1. trigonal KGeO₆I (112̄0) surface [P312, no. 149], d_slab = 7.6 Å: GGA-PBEsol ionization energy 6.7 eV